Simulation summary

formula & system & theory & remark & ΔE$_f$(min) + ΔE$_m$(long-range) for charge state +1 [eV] \\
\hline
H interstitial in 4:1:1 (In:Ga:Zn) amorphous In-Ga-Zn oxide & mean over samples, Fermi level at the conduction band minimum, against ½H2 & r²SCAN & a learned potential made the glass; the activation energy is too high, to judge by measurements & -0.25 \\